Ag2CaGeCl6 (space group R3, No. 146) by vdW-DF3-opt2 → mean atomic volume 24.7 Å3/atom
Ge2Bi2S5 (space group P-3m1, No. 164) by BEEF-vdW (remark: without LO-TO splitting) → highest optical phonon frequency at Γ 265 cm^-1
YAlO3 (space group Imma), -3% uniaxial strain along [100] by DFT-PBEsol (remark: without LO-TO splitting) → highest optical phonon frequency at Γ 786 cm^-1
Hf2ZrS4Te2 (space group P3m1) by vdW-DF3-opt2 → E_form -1.43 eV atom⁻¹
MgHg2Se2Te (space group Cm, No. 8) by DFT-PBEsol → frequency of the lowest Γ-point optical mode (negative values denote imaginary frequencies) 24.06 cm^-1, average lattice thermal conductivity at 300 K 1.055 W/mK, lattice thermal conductivity (κ_xx + κ_yy + κ_zz)/3 at 300 K with one isotope per element 1.059 W/mK
CuHg2GaTe3S (space group P1, No. 1) by DFT-HSE06 → mean atomic volume 28.7 Å3/atom
GePdNi2Si2 (space group P4mm) by DFT-PBEsol → E_form -0.36 eV atom⁻¹
Ba4N3F (space group Pm-3m) by HISS → electronic DOS in a window of about ±0.2 eV centered on the Fermi energy 0.392 states/eV per atom
Na2HfF6 (space group P-31m, No. 162) by PET-MAD-S 1.6 (machine-learned potential) (remark: without LO-TO splitting) → highest optical phonon frequency at Γ 578 cm^-1
WPtNi2 (space group I-4m2) by DFT-r2SCAN → E_form -0.17 eV atom⁻¹
Na2In4ICl5 (space group C2/m, No. 12) by PET-OMat-S (machine-learned potential) → mean atomic volume 31.2 Å3/atom
ZnCd2Se3 (space group P3m1) by DFT-r2SCAN → mean atomic volume 26.7 Å3/atom
Cd5S3Se2 (space group I-4m2, No. 119), -2% uniaxial strain along [001] by DFT-r2SCAN → energy relative to the unstrained structure 0.795 meV per atom, uniaxial stress (tension positive) -0.460 GPa
Ti6Al3CN2 (space group C2/m, No. 12), on the lattice of Hf6Al3CN2 by DFT-PBEsol → frequency of the lowest Γ-point optical mode (negative values denote imaginary frequencies) 127.8 cm^-1
TiNb2 (space group Cmcm, No. 63) by SCAN+rVV10 → mean atomic volume 17.4 Å3/atom
B7N5P2 (space group I-4m2, No. 119), at 5 GPa by GFN1-xTB (tight binding) → mean atomic volume 7.4 Å3/atom
MgHgSnPbP4 (space group I-4, No. 82) by PET-MAD-S 1.6 (machine-learned potential) → E_form -0.12 eV atom⁻¹
HfNb2N (space group P4/nmm, No. 129), +1% biaxial strain in the (001) plane by DFT-PBEsol (remark: doubtful: the average over energy may be far from the value at the Fermi level itself, and can even change the other way) → electronic DOS in a window of about ±0.2 eV centered on the Fermi energy 0.738 states/eV per atom
Cu2IrZn (space group P4/mmm, No. 123) by DFT-PBEsol → E_form -0.07 eV atom⁻¹
Cu2CrInO4 (space group C2/m) by HSEsol (remark: not the ground state) → net spin moment 0.00 Bohr magnetons per atom
AuPd2Al4 (space group Cmmm, No. 65) by DFT-r2SCAN → mean atomic volume 15.9 Å3/atom
ScGaN2 (space group P2/m, No. 10) by DFT-r2SCAN → mean atomic volume 10.4 Å3/atom
Pd4Cu (space group I4/mmm, No. 139) by MACE-MPA-0 (machine-learned potential) (remark: without LO-TO splitting) → highest optical phonon frequency at Γ 200 cm^-1
RhNiHg2 (space group P4/mmm, No. 123) by DFT-r2SCAN → theoretical band gap 0.00 eV